Calculated properties

At the r2SCAN level, ordered W0.75Mo0.25O3 in P4/mmm ((110) biaxial strain, ε = +2.4%) shows an atomic volume of 14.2 Å³ per atom.
According to MACE-MPA-0 (machine-learned potential), W2MoSi6 in C222 ((001) biaxial strain, ε = -0.75%) has a lowest zone-centre optic mode frequency (negative when imaginary) of 130.1 cm^-1.
According to PBE, LiPdSi2 in Cmcm has a density of electronic states g(E) within roughly 0.2 eV on either side of the Fermi level of 0.417 states/eV per atom.
At the PBE level, ordered YSc0.5Al0.5N2 in I4/mmm shows a computed band-gap energy of 0.48 eV.
At the rigid-ion Morse (force field) level, ordered Sn0.25Ge0.75O2 in Immm (under uniaxial strain of -1.2% in the [010] direction) shows an atomic volume of 10.0 Å³ per atom.
At the r2SCAN level, Sr3Hf2SnO9 in P4/mmm (+1.8% shear strain between [110] and [001]) shows a computed E_g^dir of 3.752 eV.
According to PBE, ordered AlAs0.5P0.5 in P3m1 ((10-10)-plane biaxial strain: +3%, cell clamped out of plane) has a total energy per atom referenced to zero strain of 20.91 meV/atom and a mean in-plane normal stress in the tension-positive convention of 4.783 GPa.
According to PBE, PtNi3Si4 in Pm ((001) biaxial strain, ε = +1%) has a density of electronic states g(E) within roughly 0.2 eV on either side of the Fermi level of 0.278 states/eV per atom, a total energy per atom referenced to zero strain of 2.194 meV/atom and a mean in-plane normal stress in the tension-positive convention of 2.727 GPa.
At the PBEsol level, beta-silicon nitride shows an average electron effective mass of 0.50 m_e. When Si3N4 (amorphous) is measured, the electron mass is 0.5 m_e (film, approximate value).
According to PBE+D3, sphalerite zinc telluride ((001)-plane biaxial strain: +2.25%, cell clamped out of plane) has a computed E_g^dir of 1.010 eV. Experiment gives unstrained ZnTe (zinc blende, F-43m) a band gap of 2.25 eV.
At the HSE06 level, ordered InP0.5As0.5 in P3m1 shows a computed E_g^dir of 0.655 eV.
According to r2SCAN, a nanosheet of ordered Sn0.5Ge0.5S (remark: doubtful) has an E_vac − E_VBM of 5.35 eV.
According to PET-OMat-S (machine-learned potential), Pt2Ga in P-62m has a bulk modulus B_0 of 195 GPa.
According to PBEsol, Pd2GeSi in Pmn21 has an atomic volume of 15.2 Å³ per atom.
According to revPBE, CaMg4Sc in P-6m2 has a density of electronic states g(E) within roughly 0.4 eV on either side of the Fermi level of 0.928 states/eV per atom.
At the PBE level, Ag3In4Sb in Pm (shear strain of +0.75% between the [100] and [010] directions) shows a density of electronic states g(E) within roughly 0.2 eV on either side of the Fermi level of 0.362 states/eV per atom.
At the HSE06 level, SnHfO4 in Cmmm (on the lattice of SnGeO4) shows a computed band-gap energy of 4.81 eV.
At the r2SCAN level, LiBiTi2O6 in R3 (-1% biaxial strain in the (0001) plane) shows an atomic volume of 11.3 Å³ per atom.
According to AM05, a nanosheet of TaAsCl (uniaxial strain of +3.2% parallel to the shortest primitive vector, no Poisson relaxation) has a density of electronic states g(E) within roughly 0.2 eV on either side of the Fermi level of 0.603 states/eV per atom.
At the PBE level, Si2GeO6 in C2 ((010) biaxial strain, ε = -1.6%) shows a lowest zone-centre optic mode frequency (negative when imaginary) of 116.9 cm^-1.
According to r2SCAN, NbN (niobium nitride) in I41md has a computed E_g^dir of 0.771 eV.
According to PBE, a nanosheet of ordered Hf0.5Zr0.5Si0.5Ge0.5Te4 has an E_vac − E_VBM of 4.71 eV.
At the rVV10 level, GaInNSb in P3m1 (pressure: 1 GPa) shows a unit cell dimension a of 3.296 angstrom, a c-axis lattice parameter of 26.37 angstrom, a D_calc of 6.431 g/cm3, a mean nearest-neighbour (NN) spacing of 2.441 angstrom, a minimum distance from Sb to its nearest neighbors of 2.739 angstrom and a longest Sb bond length in the first coordination shell of 3.726 angstrom.
According to PBEsol, ordered Hf0.5Ti0.5Ge in R-3m has a density of electronic states g(E) within roughly 0.2 eV on either side of the Fermi level of 0.275 states/eV per atom and an average Fermi velocity of 3.978 10⁵ m/s.
At the MACE-MPA-0 (machine-learned potential) level, ordered Ba0.5Ca0.5HfO3 in Amm2 shows a lowest zone-centre optic mode frequency (negative when imaginary) of -85.26 cm^-1.
According to HSE06, ordered Hf0.25Zr0.25Ti0.5O2 in Cm (remark: doubtful: the cell may not be fully relaxed) has a computed E_g^dir of 3.911 eV.
According to EAM (force field), ordered W0.875Mo0.125 in C2/m ((001) biaxial strain, ε = +1.5%) has an atomic volume of 16.2 Å³ per atom.
According to GFN1-xTB (tight binding), BN in P-6m2 has an elastic stiffness coefficient c33 of 10.41 GPa, an elastic stiffness coefficient c44 of 0.49 GPa and a Poisson's ratio ν_H in the Hill approximation of 0.240. Measurements on BN (cubic, F-43m) find a Poisson's ratio of 0.12.
At the PBE level, Sr2TiNbO6 in P4/mmm ((001) biaxial strain, ε = -1%) shows a density of electronic states g(E) within roughly 0.2 eV on either side of the Fermi level of 0.199 states/eV per atom, a total energy per atom referenced to zero strain of 3.221 meV/atom and a mean in-plane normal stress in the tension-positive convention of -3.981 GPa.
According to PBEsol, a nanosheet of FeScO2Cl2 (remark: not the ground state; doubtful) has an E_vac − E_F of 6.60 eV.
According to r2SCAN, a sheet of Zr2S2SeTe (remark: doubtful) has an electron affinity of 5.02 eV.
According to PBE0, Ti2PdPtGeSi in Pmm2 has a computed E_g^dir of 2.002 eV.